Simulation summary

At the DFT-HSE06 level, HfSn3S7Se [R3m] shows a calculated widest gap near the Fermi level of 1.470 eV and a calculated gap between filled and empty levels of 1.470 eV. According to DFT-PBEsol, substitutional molybdenum (MoAu) in fcc gold (1 in 27) has a substitution energy of 1.59 eV. According to DFT-r2SCAN, neutral antisite palladium on the cadmium sublattice (PdCd) in Pd5CdP [P4/mmm] (28-atom cell) has a density of states within about 0.4 eV of the Fermi level of 0.456 states/eV per atom. According to r²SCAN0, RbAgSiF6 [P312] has a calculated widest gap near the Fermi level of 6.394 eV and a calculated gap between filled and empty levels of 6.394 eV.